Computed values

crystal	space group	system	theory	remark	A$_{iso}$(⁶⁹Ga) [MHz]	dipolar hyperfine coupling T(⁶⁹Ga) (A∥ = A$_{iso}$ + 2T) [MHz]
wurtzite GaN	P63mc	Sc on Ga's site next to interstitial F, charge 0, spin 1/2, about Cs symmetry, nucleus: Ga with 4 N at 1.95 Å, 1.95 Å from the atom with the most spin, mean of 2 alike	r2SCAN on HSE06 geometries	this charge is never the stable one; the isotropic part lacks core polarization; in a test radical the isotropic part was over 25% off the all-electron value	-76.5	-2.36